Computed values

Formula  Symmetry  Method  Valence-band density-of-states effective mass [mₑ]  Effective valence band density of states (300 K) [cm^-3]  Energy spacing of the two uppermost valence bands [eV]
triclinic HoPSe4  P-1  r2SCAN+rVV10  2.8  1.2e+20  0.08
monoclinic ordered CaBr1.5Cl0.5  C2/m  r2SCAN+rVV10  1.9  6.4e+19  0.18
orthorhombic sodium tin tribromide  Cmc21  r2SCAN+rVV10  4.0  2e+20  0.53
monoclinic C6H6CaCl2N2O  Pc  r2SCAN+rVV10  12  1e+21  0.00